| Crystal | System | Theory | Remark | Result |
|---|---|---|---|---|
| amorphous Al₂O₃ with 7.2 OH/nm² | tetrakis(dimethylamido)molybdenum adsorbed on a full inhibitor layer of aniline (bound by aniline + OH* → C6H6N* + H2O; 4.5 per nm²), less one molecule per cell,, 1.11 nm² cell | transition-state theory on optB88-vdW//r2SCAN+rVV10 | not checked against measurements; one patch of a glass that a learned potential made; the slab has a lower form; with estimated vibrations | log10 of the rate constant of molecular desorption in s⁻¹ (150 °C) 8.8; log10 of the rate constant of molecular desorption in s⁻¹ (250 °C) 10.7; log10 of the rate constant of molecular desorption in s⁻¹ (350 °C) 12.0 |
| H-terminated Si(110) (one H per top-layer Si atom) | SiH3Cl adsorbed, 1.25 nm² cell | transition-state theory on optB88-vdW//r2SCAN+rVV10 | not checked against measurements | log10 of the rate constant of molecular desorption in s⁻¹ (150 °C) 12.5; log10 of the rate constant of molecular desorption in s⁻¹ (250 °C) 13.0 |
| amorphous SiO2 with 4.1 OH per nm² | (cyclopentadienyl)tris(dimethylamido)hafnium adsorbed on a full inhibitor layer of (dimethylamino)trimethylsilane (bound by SiMe3(NMe2) + H* → SiC3H9* + C2H7N; 2.8 per nm²), 1.45 nm² cell | transition-state theory on ωB97M-V//r2SCAN+rVV10 | not checked against measurements; one patch of a glass that a learned potential made; the slab has a lower form; with estimated vibrations | log10 of the rate constant of molecular desorption in s⁻¹ (150 °C) 11.3; log10 of the rate constant of molecular desorption in s⁻¹ (250 °C) 12.8 |
| bare (110) face of molybdenum | bis(ethylbenzene)molybdenum adsorbed on a full inhibitor layer of pyridine (bound by pyridine → C5H4N* + ½ H2; 4.6 per nm²), 1.54 nm² cell | transition-state theory on rev-vdW-DF2//r2SCAN+rVV10 | not checked against measurements; a structure isn't fully relaxed; with estimated vibrations | log10 of the rate constant of molecular desorption in s⁻¹ (150 °C) 11.8 |
| bare Ru(0001) | tetrakis(tert-butoxo)hafnium adsorbed on a full inhibitor layer of butanethiol (bound by BuSH → C4H9S* + ½ H2; 5.7 per nm²), 1.57 nm² cell | transition-state theory on r2SCAN+rVV10 | not checked against measurements; with estimated vibrations | log10 of the rate constant of molecular desorption in s⁻¹ (150 °C) 12.8 |
| clean (100) surface of TiN | tetrakis(dimethylamido)hafnium adsorbed on a full inhibitor layer of aniline (bound by aniline → C6H6N* + ½ H2; 4.5 per nm²), less one molecule per cell,, 1.78 nm² cell | transition-state theory on optB88-vdW//r2SCAN+rVV10 | not checked against measurements; with estimated vibrations | log10 of the rate constant of molecular desorption in s⁻¹ (150 °C) 9.8; log10 of the rate constant of molecular desorption in s⁻¹ (250 °C) 11.6; log10 of the rate constant of molecular desorption in s⁻¹ (350 °C) 12.8 |
| bare Cu(111) | HfCl4 adsorbed on a full inhibitor layer of butylamine (bound by BuNH2 → C4H10N* + ½ H2; 6.1 per nm²), less one molecule per cell,, 1.48 nm² cell | transition-state theory on rev-vdW-DF2//r2SCAN+rVV10 | not checked against measurements; the adsorbed precursor has a lower state, perhaps behind a barrier; with estimated vibrations | log10 of the rate constant of molecular desorption in s⁻¹ (150 °C) 12.7 |
| bare W(110) | tricarbonyl(cycloheptatriene)molybdenum adsorbed on a full inhibitor layer of acetylacetone (enol) (bound by Hacac → C5H7O2* + ½ H2; 2.7 per nm²), 1.48 nm² cell | transition-state theory on rev-vdW-DF2//r2SCAN+rVV10 | not checked against measurements; with estimated vibrations | log10 of the rate constant of molecular desorption in s⁻¹ (150 °C) 12.9 |
| amorphous Si3N4 with 4.3 NH2 and 4.3 NH per nm², carrying the product of Ru(tmm)(CO)3 → Ru(tmm)(CO)2* + CO | H2 adsorbed, 1.16 nm² cell | transition-state theory on r2SCAN+rVV10 | not checked against measurements; one patch of a glass that a learned potential made; the slab has a lower form | log10 of the rate constant of molecular desorption in s⁻¹ (350 °C) 13.1; log10 of the rate constant of molecular desorption in s⁻¹ (450 °C) 13.0 |
| amorphous HfO2 with 6.7 OH per nm² | HfCl4 adsorbed on a full inhibitor layer of acetylacetone (enol) (bound by Hacac + OH* → C5H7O2* + H2O; 3.3 per nm²), 1.19 nm² cell | transition-state theory on ωB97M-V//r2SCAN+rVV10 | not checked against measurements; one patch of a glass that a learned potential made; the adsorbed precursor has a lower state, perhaps behind a barrier; with estimated vibrations | log10 of the rate constant of molecular desorption in s⁻¹ (150 °C) 10.9; log10 of the rate constant of molecular desorption in s⁻¹ (250 °C) 12.4 |